Calculated properties

Ta2HfC2 [Immm, no. 71], (010)-oriented surface, film 4.3 angstroms in thickness by r2SCAN+D3(BJ)+SOC -> work function 3.78 eV
6H-Ta2SrBa3O9, nitrogen substituting for oxygen (5-fold site), 1 in every 18 substituted by r²SCAN -> net spin moment of the cell 1 μB, largest spin moment on one atom 0.712 μB
Cu6TaTi2 [P6/mmm, no. 191], lithium substituting for copper, Li doping level: 16.7% by LDA (VWN) -> density of states within about 0.4 eV of the Fermi level 0.615 states/eV per atom
FeCuBr3I [P1, no. 1], selenium substituting for bromine (site 2 of 3), 1 in every 12 substituted by BEEF-vdW -> largest spin moment on one atom 3.547 μB